{"formula": "clean AlN(0001)-2×2 with Al adatoms", "case": "reaction B(C2H5)3(g) → B(C2H5)2* + C2H5* (dissociative adsorption; B(C2H5)2 goes to the Al adatom and C2H5 to the Al rest atom) at an adatom and the nearest rest atom (bare Al and bare Al), 1.00 nm² cell", "xc": "r2SCAN+rVV10", "length of the new B-Al bond in the product [Å]": 2.08, "length of the new C-Al bond in the product [Å]": 2.01}